First-principles data

## KNaSb2O6 (space group R3), neutral Na vacancy (VNa), 40-atom cell, from the pure elements
SevenNet-0 (machine-learned potential) results
defect formation energy: 3.24 eV

## GeBi2Te4, neutral Ge vacancy (VGe) in a sheet, 28-atom cell, from the pure elements
PET-OMat-S (machine-learned potential) results
defect formation energy: 1.14 eV

## InGa2P2As (space group Cm), neutral As vacancy (VAs), 36-atom cell, from the pure elements
PET-OMat-S+D3(BJ) (machine-learned potential) results
defect formation energy: 2.91 eV

## GeSi5N8 (space group R-3m), neutral N vacancy (VN) (next to 4 Si), 28-atom cell, from the pure elements
GGA-PBE results
remark: doubtful: it includes the strain energy of another functional's geometry
defect formation energy: 4.97 eV